## Ta2SnS6 (C2/m)
PBE+D3(BJ) results
computed E_gap: 0.00 eV

## CdIn2Se2Te2 (C2)
mBJ results
computed E_gap: 1.50 eV

## B2NSb (Amm2), fixed B2NAs cell
r2SCAN results
computed E_gap: 0.00 eV

## LiNbSO (Pmm2), uniaxial [100] strain of -1.6%
PBE results
computed E_gap: 0.00 eV

## wurtzite SiGe (P63mc)
HSE06 results
computed E_gap: 1.01 eV
experiment: Si0.5Ge0.5 (alloy, amorphous): optical gap 1.43 eV (film, hydrogenated a-Si,Ge:H, about 50 at.% Ge, magnetron sputtered, Tauc plot)

## LiAgIn2Se4 (I-4)
PBE0@PBE results
computed E_gap: 2.38 eV

## Li2PbHfSe4 (Pmm2), pressurized to 3 GPa
WC results
remark: doubtful: the gap is so narrow that the bands may be crossed or inverted
computed E_gap: 0.10 eV

## Pb2P2S7 (C2), +1% uniaxial deformation along [001], cell otherwise fixed
HSE06@PBE results
computed E_gap: 2.42 eV

## CdSnBr4 (C2/m), fixed CdSnCl4 cell
rev-vdW-DF2 results
computed E_gap: 1.96 eV

## LaAlO3 (I4/mcm)
HSE06@PBE results
computed E_gap: 5.24 eV
experiment: LaAlO3 (amorphous): band gap 5.6 eV

## Ag6STeBr2 (C2), on the lattice of Ag6STeI2
HSE06@PBE results
computed E_gap: 1.29 eV

## cuprite cuprous oxide
HSE06+D3(BJ) results
computed E_gap: 2.06 eV
experiment: band gap 2.2 eV (cuprite)

## CoPdSi2Ge2 (R-3m)
PBE results
computed E_gap: 0.00 eV

## Ba3SeTe2 (P-6m2)
HSE03 results
computed E_gap: 2.32 eV

## NbW2Ga6 (C222), fixed NbW2Al6 cell
r2SCAN results
computed E_gap: 0.00 eV

## ordered In0.5Al0.5P0.5Sb0.5 (Pmm2), -1.5% (010) biaxial strain
PBE+D3(BJ) results
remark: doubtful: the gap is so narrow that the bands may be crossed or inverted
computed E_gap: 0.14 eV